crystal	space group	system	method	remark	result	experiment
r-BS	R-3m	electrons	r2SCAN + SOC	-	highest power factor over relaxation time (300 K) 56 ×10¹⁰ W/(m K² s); highest power factor over relaxation time (600 K) 120 ×10¹⁰ W/(m K² s); highest power factor over relaxation time (900 K) 190 ×10¹⁰ W/(m K² s)	-
Y2O4	C2/m, No. 12	at 600 K	r2SCAN meta-GGA	-	median free path (heat carriers) 17 nm; median speed (heat carriers) 3.7 km/s; median lifetime (heat carriers) 4.2 ps	-
CaLa2S2F4	I4/mmm	-	r2SCAN meta-GGA	-	nearest neighbours (Ca–F) 2.39 Å; nearest neighbours (La–F) 2.58 Å; nearest neighbours (La–S) 2.95 Å	-
TiRb2Si6O15	Cc, No. 9	-	r2SCAN meta-GGA	without LO-TO splitting	highest zone-center phonon 1237 cm⁻¹	-
PtAgF6	P-1, No. 2	at 300 K	r2SCAN meta-GGA	-	cubic forces at classical thermal displacements percent of harmonic 18; four phonon percent of heat carrying phonons scattering 17; tunnelling percent of conductivity 15	-
GaN	P42/mnm	-	r2SCAN meta-GGA	-	highest phonon frequency 783 cm-1; highest longitudinal phonon frequency at gamma 783 cm-1; mean phonon frequency 416 cm-1; Debye temperature of the mean phonon frequency 798 K; widest phonon gap 35 cm-1; zero point energy 77.3 meV/atom	GaN (P63mc): zone-centre LO phonon = 92 meV (approximate), Debye temperature = 600 K (298 K)
ZnCu2Sr2O2S2	I4/mmm, No. 139	-	r2SCAN meta-GGA	-	percent change of axes for 1 percent of volume (a) 0.22; percent change of axes for 1 percent of volume (c) 0.57	-
ordered Cd0.8Zn0.2O	R3m, No. 160	at 300 K	r2SCAN meta-GGA	-	frequency below which heat is carried in 100 nm grains (50%) 60 cm-1; frequency below which heat is carried in 100 nm grains (90%) 147 cm-1	-
cotunnite (lead dichloride)	-	n-type conduction	HSE06 + SOC	-	Seebeck coefficient at 300 K (doping 1e+18 per cm³) -685 μV/K; Seebeck coefficient at 300 K (doping 1e+19 per cm³) -487 μV/K; Seebeck coefficient at 300 K (doping 1e+20 per cm³) -293 μV/K; Seebeck coefficient at 300 K (doping 1e+21 per cm³) -125 μV/K	-
NbTi7N8	Fm-3m, No. 225	-	r2SCAN meta-GGA	-	resistivity rise at 300 K 0.41 % per K; resistivity at 77 K 2.8 μΩ cm; resistivity of 8nm wire along best of three axes at 300 K 32 μΩ cm; current weighted mean free path at 300 K 2.6 nm; Drude lifetime at 300 K 3.7 fs; electronic thermal conductivity by Wiedemann Franz at 300 K 27 W/(m K)	-
cesium monouranate	I4/mmm, No. 139	-	r2SCAN meta-GGA	-	highest phonon frequency 757 cm-1; highest longitudinal phonon frequency at gamma 757 cm-1; mean phonon frequency 234 cm-1; Debye temperature of the mean phonon frequency 448 K; widest phonon gap 57 cm-1; zero point energy 43.4 meV/atom	-
Mo2WO6	P42/mnm, No. 136	-	r2SCAN+U	-	highest phonon frequency 820 cm-1; mean phonon frequency 377 cm-1; Debye temperature of the mean phonon frequency 724 K; widest phonon gap 64 cm-1; zero point energy 70.2 meV/atom; isochoric specific heat at 298 K 0.356 J/(g K)	-
Ti4CdCu3O12	Im-3, No. 204	-	r2SCAN and HSE06	-	strongest infrared line 113 cm-1; strongest infrared line's intensity 8713 km/mol; total infrared intensity 37124 km/mol; highest polar longitudinal frequency 778 cm-1	-
PdSr	Cmcm, No. 63	-	r2SCAN meta-GGA	-	resistivity at 300 K (a) 33 μΩ cm; resistivity at 300 K (b) 31 μΩ cm; resistivity at 300 K (c) 21 μΩ cm	-
CaSnP2O8	C2/c, No. 15	-	r2SCAN meta-GGA	-	electron Frohlich coupling 3.17; electron polaron binding 193 meV; electron polaron mass 1.4 m_e; hole Frohlich coupling 5.87; mean longitudinal polar phonon 58 meV	-
GaCa3As3	Pnma, No. 62	-	HSE06 + SOC	-	undoped Seebeck coefficient with scattering by density of states (600 K) 41 μV/K; undoped Seebeck coefficient with scattering by density of states (900 K) -132 μV/K	-